Relaxed structures from a DFT study of the reaction MoO2(acac)2* → MoO(acac)2* + O* on Mo(110) precovered with 14.3 Zn per nm²

They can include metastable forms and reference structures, such as a clean host or a free molecule. Learned potentials proposed many of the starting structures, and made any amorphous part.

A slab (Mo100Zn25), relaxed in rev-vdW-DF2 with the first 50 atoms held:
125
Lattice="13.6343 0 0 -4.5448 12.8545 0 0 0 30" pbc="T T F"
Mo 0 0 6
Mo 2.727 0 6
Mo 5.454 0 6
Mo 8.181 0 6
Mo 10.907 0 6
Mo -0.909 2.571 6
Mo 1.818 2.571 6
Mo 4.545 2.571 6
Mo 7.272 2.571 6
Mo 9.998 2.571 6
Mo -1.818 5.142 6
Mo 0.909 5.142 6
Mo 3.636 5.142 6
Mo 6.363 5.142 6
Mo 9.089 5.142 6
Mo -2.727 7.713 6
Mo 0 7.713 6
Mo 2.727 7.713 6
Mo 5.454 7.713 6
Mo 8.181 7.713 6
Mo -3.636 10.284 6
Mo -0.909 10.284 6
Mo 1.818 10.284 6
Mo 4.545 10.284 6
Mo 7.272 10.284 6
Mo 0.909 1.286 8.226
Mo 3.636 1.286 8.226
Mo 6.363 1.286 8.226
Mo 9.089 1.286 8.226
Mo 11.816 1.286 8.226
Mo 0 3.856 8.226
Mo 2.727 3.856 8.226
Mo 5.454 3.856 8.226
Mo 8.181 3.856 8.226
Mo 10.907 3.856 8.226
Mo -0.909 6.427 8.226
Mo 1.818 6.427 8.226
Mo 4.545 6.427 8.226
Mo 7.272 6.427 8.226
Mo 9.999 6.427 8.226
Mo -1.818 8.998 8.226
Mo 0.909 8.998 8.226
Mo 3.636 8.998 8.226
Mo 6.363 8.998 8.226
Mo 9.089 8.998 8.226
Mo -2.727 11.569 8.226
Mo 0 11.569 8.226
Mo 2.727 11.569 8.226
Mo 5.454 11.569 8.226
Mo 8.181 11.569 8.226
Mo 0 0 10.454
Mo 2.727 0 10.454
Mo 5.454 0 10.454
Mo 8.181 0 10.454
Mo 10.907 0 10.454
Mo -0.909 2.571 10.454
Mo 1.818 2.571 10.454
Mo 4.545 2.571 10.454
Mo 7.272 2.571 10.454
Mo 9.998 2.571 10.454
Mo -1.818 5.142 10.454
Mo 0.909 5.142 10.454
Mo 3.636 5.142 10.454
Mo 6.363 5.142 10.454
Mo 9.089 5.142 10.454
Mo -2.727 7.713 10.454
Mo 0 7.713 10.454
Mo 2.727 7.713 10.454
Mo 5.454 7.713 10.454
Mo 8.181 7.713 10.454
Mo -3.636 10.284 10.454
Mo -0.909 10.284 10.454
Mo 1.818 10.284 10.454
Mo 4.545 10.284 10.454
Mo 7.272 10.284 10.454
Mo 0.909 1.286 12.636
Mo 3.636 1.286 12.636
Mo 6.363 1.286 12.636
Mo 9.09 1.286 12.636
Mo 11.816 1.286 12.635
Mo 0 3.857 12.636
Mo 2.727 3.857 12.635
Mo 5.454 3.857 12.635
Mo 8.181 3.857 12.635
Mo 10.907 3.857 12.636
Mo -0.909 6.428 12.636
Mo 1.818 6.428 12.635
Mo 4.545 6.427 12.635
Mo 7.271 6.427 12.636
Mo 9.998 6.428 12.636
Mo -1.818 8.998 12.635
Mo 0.909 8.998 12.635
Mo 3.636 8.998 12.636
Mo 6.363 8.998 12.635
Mo 9.09 8.998 12.636
Mo -2.727 11.569 12.635
Mo 0 11.569 12.636
Mo 2.727 11.569 12.636
Mo 5.454 11.569 12.635
Mo 8.181 11.569 12.635
Zn 2.725 0.002 14.823
Zn 5.452 0.002 14.823
Zn 8.178 0.002 14.823
Zn 10.905 0.002 14.823
Zn 13.632 0.001 14.823
Zn -0.911 2.572 14.823
Zn 1.816 2.573 14.823
Zn 4.543 2.573 14.823
Zn 7.27 2.573 14.823
Zn 9.996 2.573 14.823
Zn 0.907 5.144 14.823
Zn 3.634 5.143 14.823
Zn 6.361 5.143 14.823
Zn 9.087 5.144 14.823
Zn 11.814 5.144 14.823
Zn -2.729 7.714 14.823
Zn -0.001 7.715 14.823
Zn 2.724 7.714 14.823
Zn 5.451 7.714 14.823
Zn 8.178 7.715 14.823
Zn -0.911 10.285 14.823
Zn 1.815 10.285 14.823
Zn 4.543 10.286 14.823
Zn 7.27 10.286 14.823
Zn 9.996 10.285 14.823
